When Sc₂Rh₅P₂ (space group #123) is calculated with r2SCAN, the ΔE_f is -1.0 eV atom⁻¹. When CoTaTe₂ (space group #14) is calculated with HSE06, the calculated min. direct gap is 0.08 eV. We ran r2SCAN on Tl₃AgCr₄O₁₄ (space group #15) and found that its average Tl Bader charge is 0.90 e, its average Ag Bader charge is 0.91 e, its average Cr Bader charge is 2.17 e and its average O Bader charge is -0.88 e. When AgMnPuO6 (space group P-31c) is calculated with r2SCAN, the m_e* is 10.00 m_0. When TlFeIrO₆ (space group #149) is calculated with r2SCAN+U, the magnetic moment per atom is 0.0 μB/atom. We ran r2SCAN on Mo₂Ni₆P₃ (space group #59) (remark: metallic, and in good metals electrons carry most of the heat) and found that its B/G ratio is 2.91, its longitudinal sound velocity is 6.46 km/s, its shear sound velocity is 3.14 km/s, its average sound speed v_avg is 3.53 km/s, its characteristic Debye temperature Θ is 465 K and its minimum lattice thermal conductivity κ_min is 1.4 W/mK. We ran r2SCAN+rVV10 on Rb₄ScNp₃S₈ (space group #166) and found that its DOS effective mass m_d* of the conduction band is 0.37 m_0, its N_c at 300 K is 5.7e+18 per cm³, its energy of the next same-spin conduction band above the lowest conduction band is 0.05 eV, its absolute energy difference between the majority- and minority-spin conduction band edges is 0.33 eV, its hole effective mass is 1.3 m_0 and its hole density-of-states effective mass is 1.7 m_0. We ran r2SCAN on YRh₂Pt₃ (space group #65) and found that its reflectance at 450 nm is 60 %, its reflectance at 550 nm is 64 %, its reflectance at 633 nm is 68 % and its reflectance at 650 nm is 69 %. When MoFe₂GaN (space group #123) is calculated with r2SCAN, the DOS at the Fermi level is 0.44 per eV per atom. We ran r2SCAN on Zr4PSe5 (space group C2/m) and found that its absorptive part of the interband relative permittivity at 3 eV is 7.4 and its absorptive part of the interband relative permittivity at 5 eV is 8.5. We ran r2SCAN on MgNi₃C (space group #221) and found that its average Mg Bader charge is 1.60 e, its average Ni Bader charge is -0.16 e and its average C Bader charge is -1.13 e. We ran r2SCAN on Ba₃Y₂O₅F₂ (space group #139) and found that its B/G ratio is 2.44, its longitudinal sound velocity is 5.13 km/s, its shear sound velocity is 2.64 km/s, its average sound speed v_avg is 2.96 km/s, its characteristic Debye temperature Θ is 336 K and its minimum lattice thermal conductivity κ_min is 0.84 W/mK. When Sr3MgV2O9 (space group P-3m1) is calculated with r2SCAN, the average volume per atom is 12 Å³/atom. When C₈H₅FO₄ (space group #11) is calculated with r2SCAN+rVV10, the effective hole mass along a direction tilted 7° from the normal to the a–b plane is 1.3 m_0 and the hole band mass in a direction inclined at 7° to [100] is 9.7 m_0. We ran r2SCAN on HfTiZn3 (space group Cmcm) and found that its DOS(E_F) (with SOC) is 0.65 per eV per atom and its spin-orbit-corrected cohesive energy E_coh is 3.24 eV atom⁻¹. We ran r2SCAN+rVV10 on copper(II) hexafluoroantimonate (space group #2) and found that its magnetic moment per atom is 0.0 μB/atom.